First-principles data

With PBEsol, we obtain for cubic perovskite yttrium orthoaluminate (Pm-3m, no. 221) a hole eff. mass (directional harmonic avg.) of 0.732 m₀, a Hill shear modulus of 146.5 GPa, a Young's modulus (Voigt–Reuss–Hill average) of 358.3 GPa, a C11 of 406.6 GPa and a C12 of 119.8 GPa.